First-principles data

formula & space group & case & theory & remark & work function φ [eV] \\
\hline
CuCo$_{2}$Ti$_{3}$ & - & (110) film, approximately 8 Å thick & DFT-r2SCAN & doubtful & 4.1 \\
SnSi$_{3}$C(010) surface & No. 44 & 3.8 Å thin film & DFT-r2SCAN & - & 4.5 \\
AgPdY$_{2}$(110) surface & No. 123 & 9.9 Å thin film & DFT-HSE06 & - & 3.1 \\
Pt$_{7}$Ti(100) surface & No. 139 & 3.9 Å thin film & DFT-HSE06 & - & 5.4 \\
Sn$_{2}$PtPd$_{2}$(100) surface & No. 36 & 6.5 Å thin film & DFT-HSE06 & - & 4.6 \\
Sc$_{2}$N(001) surface & No. 141 & 9.5 Å thin film & DFT-PBEsol & - & 2.8 \\
Zr3TaSi2 & Fmm2 & (110) surface, 11.3 Å film & rMS-RPBEl & - & 3.2 \\
In$_{2}$Ti$_{6}$N(111) surface & No. 225 & 4.8 Å thin film & r2SCAN+SOC & - & 4.6 \\
Pd$_{4}$W & - & (001) film, ~8 Å thick, outermost Pd replaced by Pt & DFT-r2SCAN & - & 5.4 \\
TaTi2Si3 & P2/m & (100) surface, 8.4 Å film & DFT-PBEsol & - & 3.7 \\
CuAu$_{2}$Ta & - & (110) film, approximately 8 Å thick & TM & - & 4.6 \\
Al$_{2}$Co$_{3}$Si(110) surface & No. 123 & 7.9 Å thin film & DFT-PBEsol & - & 4.9 \\
SrPd2Sb & Pnma & (100) surface, 7.8 Å film & r2SCAN+SOC & - & 4.2 \\
InTi$_{4}$SiC$_{2}$(11$\bar{2}$0) surface & No. 187 & 6.1 Å thin film & r2SCAN+SOC & - & 3.3 \\
Au$_{2}$RhSc(100) surface & No. 119 & 6.1 Å thin film & DFT-r2SCAN & - & 4.2 \\
RhPd & P-3m1 & (10-10) surface, 9.4 Å film & DFT (LDA) & - & 5.3 \\
Ni3Au2In2 & R-3m & (0001) surface, 6.7 Å film & DFT (LDA) & - & 5.0 \\
Al$_{3}$Ni$_{2}$Ru(101) surface & No. 123 & 8.4 Å thin film & DFT-HSE06 & - & 4.4 \\
FeTi$_{4}$(110) surface & No. 87 & 15.0 Å thin film & DFT-HSE06 & - & 3.8 \\
LaCoBN & P4/nmm & (100) surface, 12.9 Å film & DFT-r2SCAN & - & 3.0 \\
MgY2Sc & P4/mmm & (110) surface, 9.9 Å film & DFT (LDA) & - & 3.2 \\
LaPdGe2Si & I4mm & (100) surface, 6.7 Å film & HSE12s & - & 4.0 \\
AlCaSi(100) surface & No. 109 & 12.6 Å thin film & DFT-HSE06 & - & 3.7 \\
SnZnRhRu(110) surface & No. 216 & 8.7 Å thin film & DFT-HSE06 & - & 4.7 \\
Al$_{9}$NbTi$_{2}$(001) surface & No. 71 & 11.5 Å thin film & DFT-HSE06 & - & 4.4 \\
Cu$_{4}$PdY$_{5}$(110) surface & No. 123 & 7.3 Å thin film & DFT-r2SCAN & - & 3.2 \\
Ru$_{4}$NbTi$_{3}$(110) surface & No. 123 & 10.8 Å thin film & DFT-HSE06 & - & 4.6 \\
WCrCN(11$\bar{2}$0) surface & No. 156 & 5.6 Å thin film & SCAN+rVV10 & - & 4.8 \\
RhZrMg(100) surface & No. 129 & 6.5 Å thin film & DFT-HSE06 & - & 3.3 \\
CuAuBa$_{2}$(110) surface & No. 225 & 8.2 Å thin film & v2-sregTM & - & 2.5 \\
TiAsS$_{4}$ & No. 10 & sheet, N = 2 layers & DFT (LDA) & - & 6.3 \\
ZrTiB4 & P6/mmm & (11-20) surface, 7.7 Å film & DFT (LDA) & - & 4.5 \\